Simulation summary

crystal  symmetry  case  functional  remark  low-frequency dielectric constant
orthorhombic barium indium oxide  -  +2% biaxial strain in the (001) plane  r2SCAN meta-GGA  doubtful  16
Al2In2CaBaTe8  P422  -3% biaxial strain in the (001) plane  DFT (PBEsol)  doubtful  14
Sr3Ba3As2PBr3  Cm  -  DFT (PBEsol)  doubtful  14
AuIrO2  P63/mmc  -  DFT (PBEsol)  doubtful  14
Cs3F2Br  P-3m1  on the lattice of Cs3F2Cl  DFT (PBEsol)  -  8
CdZnMg2Se4  I-4  -  DFT (PBEsol)  -  9
CsK2ScP2O8  P-3m1  +2.4% uniaxial strain along [11-20], other dimensions held  DFT (PBEsol)  -  12
RbHS  Cmcm  at 3 GPa, started as Cmcm  r2SCAN meta-GGA  -  6
ThCa2S4  Cmmm  -3% uniaxial strain along [001]  r2SCAN meta-GGA  -  11
NaCaCdInBr6  R3  -  r2SCAN meta-GGA  -  11
Zn5MgS4Se2  P3m1  +2% biaxial strain in the (0001) plane  r2SCAN meta-GGA  -  9
PdMg2O4  Cmmm  -  DFT (PBEsol)  -  9